PBEsol predicts that the band of the torsion of OH bonded to Si (mixed with the C-O stretch of O bonded to Al and C; Al-O stretch of O bonded to Al and C; the higher in wavenumber of 2 such; one mode per cell) at the reacting site after the step O-SiMe3* + AlMe2(OiPr) → O-AlMe(OiPr)* + SiMe4 (earlier: SiMe3(NMe2) binds at O-H and loses NMe2 as HNMe2) on α-cristobalite SiO2(101) slab bearing 4.9 single silanols (≡Si-OH) per square nanometer of surface (cell area 1.6 nm²) (remark: not checked against measurements; the product may have lower forms) has an infrared intensity per cell for polarization perpendicular to the surface of 63 km/mol. r2SCAN+rVV10 gives the band of the Si-O stretch of OH bonded to Si (mixed with the bend of OH bonded to Si; motion of the slab's own bonds; the lower in wavenumber of 2 such; one mode per cell) at the reacting site after the step H2O(g) → OH* + H* (at the two atoms of one dimer (bare Si and bare Ge)) on otherwise H-covered Si(001)-2×1 (2.4 nm² cell) (remark: not checked against measurements; the product may have lower forms) an infrared intensity per cell for polarization perpendicular to the surface of 93 km/mol.